First-principles data

Formula  System  Method  Remark  Result
α-cristobalite SiO2(101) slab bearing 4.9 single silanols (≡Si-OH) per square nanometer of surface  band of the O-H stretch of weakly hydrogen-bonded OH bonded to Si (2 modes per cell) at the reacting site before the step O-SiMe3* + [AlMe2(OiPr)]2 → O-Al2Me3(OiPr)2* + SiMe4 (earlier: SiMe3(NMe2) binds at O-H and loses NMe2 as HNMe2), slab model with a cell area of 1.6 nm²  rev-vdW-DF2  not checked against measurements  infrared intensity I⊥ (per cell, field perpendicular to the surface plane) 3.0 km/mol
bare Si(001)-2×1  band of the bend of SiH bonded to three Si (the lower in wavenumber of 2 such; one mode per cell) at the reacting site after the step BH3(g) → BH2* + H* (at the two atoms of one dimer (bare Si and bare Si)), slab model with a cell area of 2.4 nm²  rev-vdW-DF2  not checked against measurements; the product may have lower forms  infrared intensity I⊥ (per cell, field perpendicular to the surface plane) 0.3 km/mol
β-Si3N4(0001) covered with NH2 (6.0 nm⁻²) and NH (6.0 nm⁻²)  band of the bend of NH bonded to two Si (mixed with the torsion of NH2 bonded to Si; the 3rd highest in wavenumber of 3 such; one mode per cell) at the reacting site before the step N-HfCl3* + NH3 → N-HfCl2(NH2)* + HCl (earlier: HfCl4 binds at N-H and loses Cl as HCl), slab model with a cell area of 1.5 nm²  PBEsol  not checked against measurements; rough, from few k-points  in-plane infrared intensity Ix + Iy per cell 19 km/mol
OH-covered monoclinic HfO2(-111) (2.3 terminal OH nm⁻², 2.3 bridging OH nm⁻²)  band of the bend of OH bonded to two Hf (the 3rd highest in wavenumber of 6 such; one mode per cell) at the reacting site after the step O-H* + TaCl5 → O-TaCl4* + HCl, slab model with a cell area of 1.3 nm²  r2SCAN+rVV10  not checked against measurements; the product may have lower forms  infrared intensity I⊥ (per cell, field perpendicular to the surface plane) 14 km/mol